Calculated properties

LDA predicts that wurtzite AlAs (10-10) (t_film = 6.9 Å) has an EA of 4.1 eV. Measurements on AlAs (F-43m) find an electron affinity of 3.5 eV (approximate value).
LDA predicts that ordered PdGe0.5Si0.5 (Cm) has a length of lattice vector a of 12.17 Å, a unit cell dimension b of 6.991 Å, a cell length c of 5.585 Å, a density of 8.766 g cm⁻³, an average nearest-neighbor distance of 2.433 Å and a lattice angle β of the conventional cell of 90.10 deg.
PBEsol gives Fe3CoNi2 (P4/mmm) a length of lattice vector a of 2.476 Å and a cell length c of 10.54 Å.
PBE+SOC predicts that In substituting for Si (next to 1 Co and 3 Ni) in Co2NiSi6 (P-3m1) (16.7% In) has a near-Fermi-level density of states (DOS, window half-width ≈ 0.4 eV) of 0.346 states/eV per atom.